Simulation summary

At the r2SCAN level, an O atom (bonded to 1 In, 1 Ga and 1 Zn; to 1 In, 1 Ga and 2 Zn without the defect; 3.52 Å from the defect) at an O vacancy holding one H (charge -1; as H on metal; the missing O was bonded to 2 Ga and 1 Zn; nearest metals Ga at 1.6 Å, Zn at 1.6 Å, Ga at 1.9 Å, Zn at 3.6 Å and Ga at 3.8 Å) in amorphous InGaZnO4 (remark: not checked against measurements; a learned potential made the glass; metals trap two of the electrons, and in HSE06 such forms are almost never as stable as charge +1; includes a lasting rearrangement of the glass; without the cell's charged background, about 0.2 eV higher per unit of positive charge; with the core hole its sign may differ) shows an initial-state contribution to the O 1s binding energy shift from the average over O atoms in the defect-free film of 0.07 eV and an initial-state oxygen 1s core-electron binding energy minus that of the same atom without the defect of -0.13 eV.